DFT results

Crystal, Symmetry, Case, Functional, Result
güggenite (MgCu2O3), -, +1.5% shear strain between [100] and [001], PET-MAD-S 1.6 (machine-learned potential), energy difference ΔE with respect to the unstrained lattice 0.430 meV atom⁻¹; σ_shear 0.913 GPa
monoclinic Pb2Sn2MgCdSe6, "C2, monoclinic", -, HSE06, computed electronic band gap 0.68 eV
rhombohedral Cs3KF4, "R3m, rhombohedral", -, SevenNet-l3i5 (machine-learned potential), heat of formation -2.67 eV per atom
monoclinic CdBH5, "C2/c, monoclinic", -, GLLB-SC, effective mass of electrons 0.65 mₑ
CsY5S8, C2/m, -3.6% biaxial strain in the (001) plane, PET-OMat-S (machine-learned potential), energy difference ΔE with respect to the unstrained lattice 22.28 meV atom⁻¹; mean in-plane stress σ∥ (positive = tensile) -3.704 GPa
tetragonal LiAgSc2Se4, "I-4, tetragonal", -, HISS, elastic modulus C13 37.02 GPa; elastic modulus C33 51.32 GPa; elastic modulus C44 14.38 GPa; Poisson's ratio (Voigt–Reuss–Hill average) 0.384; polycrystalline longitudinal sound velocity 3.657 km/s; vt (polycrystal) 1.589 km/s
triclinic Na2Ba2UO2S4, "P-1, triclinic", +4.5% biaxial strain in the (001) plane, EV93, direction-averaged optical dielectric constant 4.534; direction-averaged n(0) 2.129
NaCl-type yttrium monoselenide, -, -0.8% uniaxial strain along [001], r2SCAN, density of states within about 0.2 eV of the Fermi energy 0.486 states/eV per atom; mean carrier speed at the Fermi energy 8.604 10⁵ m/s; energy difference ΔE with respect to the unstrained lattice 0.918 meV atom⁻¹; stress along the uniaxial loading direction (positive for tension) -1.618 GPa